Computed values

An In atom (bonded to 6 O at 2.11 to 2.35 Å) in amorphous In-Ga-Zn oxide (In:Ga:Zn = 5:1:3) (defect-free, quenched sample 2) was studied in r2SCAN (remark: such values missed their lab check, which had only other elements; a learned potential made the glass; the sign means little, as η is near 1), where its ¹¹⁵In quadrupole coupling C_Q (eQV_zz/h) equals 127 MHz and its EFG asymmetry parameter η equals 0.90.
Within r2SCAN, an In atom (bonded to 5 O; 2.81 Å from the defect) at interstitial H (charge +1; as a hydroxyl; nearest metals In at 2.6 Å, In at 2.8 Å, In at 2.9 Å, In at 3.0 Å and Ga at 3.1 Å) in amorphous In-Ga-Zn-O (In:Ga:Zn = 2:2:1) (remark: such values missed their lab check, which had only other elements; a learned potential made the glass) is found to have a ¹¹⁵In quadrupole coupling C_Q (eQV_zz/h) of 160 MHz and an EFG asymmetry parameter η of 0.51.
An In atom (bonded to 6 O at 2.06 to 2.24 Å) in amorphous InGaZnO4 of low density (5.24 g/cm³) (defect-free, quenched sample 6) was studied in r²SCAN with semicore states (remark: such values missed their lab check, which had only other elements; a learned potential made the glass), where its ¹¹⁵In quadrupole coupling C_Q (eQV_zz/h) equals -76 MHz.
Within HSE06 on r²SCAN geometries, an In atom (bonded to 6 O; 3.49 Å from the defect) at interstitial H (charge +1; as a hydroxyl; nearest metals Ga at 2.4 Å, Zn at 2.4 Å, Ga at 2.6 Å, In at 2.9 Å and Ga at 3.1 Å) in amorphous In-Ga-Zn-O (In:Ga:Zn = 1:3:6) (remark: such values missed their lab check, which had only other elements; a learned potential made the glass) is found to have a ¹¹⁵In quadrupole coupling C_Q (eQV_zz/h) of 257 MHz.
An In atom (bonded to 5 O at 2.09 to 2.21 Å) in amorphous In-Ga-Zn-O (In:Ga:Zn = 4:1:1) (defect-free, quenched sample 1) was studied in HSE06 on r²SCAN geometries (remark: such values missed their lab check, which had only other elements; a learned potential made the glass), where its ¹¹⁵In quadrupole coupling C_Q (eQV_zz/h) equals 132 MHz.
Within HSE06 on r²SCAN geometries, an In atom (bonded to 5 O; 3.17 Å from the defect) at interstitial H (charge -1; as a hydroxyl; nearest metals Zn at 2.4 Å, Zn at 2.5 Å, Ga at 2.5 Å, Ga at 2.8 Å and In at 3.2 Å) in amorphous In-Ga-Zn-O (In:Ga:Zn = 1:1:4) (remark: such values missed their lab check, which had only other elements; a learned potential made the glass; it may ionize in a larger cell; metals trap two of the electrons, and in HSE06 such forms are almost never as stable as charge +1; includes a lasting rearrangement of the glass) is found to have a ¹¹⁵In quadrupole coupling C_Q (eQV_zz/h) of 164 MHz.
An In atom (bonded to 5 O and 1 H; to 6 O without the defect; 1.87 Å from the defect) at an O vacancy holding two H (charge 0; as two H on metals; the missing O was bonded to 4 In and 1 Zn; nearest metals Zn at 1.7 Å, In at 2.4 Å, In at 2.6 Å, In at 2.7 Å and In at 2.7 Å) in amorphous In-Zn oxide (In:Zn = 5:1) was studied in LAK on r²SCAN geometries (remark: such values missed their lab check, which had only other elements; a learned potential made the glass), where its ¹¹⁵In quadrupole coupling C_Q (eQV_zz/h) equals 261 MHz.
Within r2SCAN, an In atom (bonded to 5 O; 3.78 Å from the defect) at an O vacancy holding two H (charge 0; as two H on metals; the missing O was bonded to 4 In; nearest metals In at 1.8 Å, In at 2.4 Å, In at 2.5 Å, In at 3.1 Å and In at 3.7 Å) in amorphous In2O3 (remark: such values missed their lab check, which had only other elements; a learned potential made the glass; the sign means little, as η is near 1) is found to have a ¹¹⁵In quadrupole coupling C_Q (eQV_zz/h) of -127 MHz and an EFG asymmetry parameter η of 0.96.